At the r2SCAN ΔSCF level, a Ga atom (neighbours O at 1.81, 1.84 and 1.87 Å; H at 1.62 Å; nearest metal Zn at 3.13 Å; 1.6 Å from the defect) at an O vacancy holding one H (charge +1; as H on metal; the missing O was bonded to 1 In, 1 Ga and 1 Zn; nearest metals Ga at 1.6 Å, Zn at 2.1 Å, In at 2.5 Å, Zn at 3.0 Å and In at 3.6 Å) in InGaZnO₄ in a low-density amorphous state at 5.24 g/cm³ (remark: not checked against measurements; a learned potential made the glass; without the cell's charged background, about 0.2 eV higher per unit of positive charge) shows a core-level Ga 2p binding-energy shift (relative to its element's mean in the defect-free film) of 0.35 eV.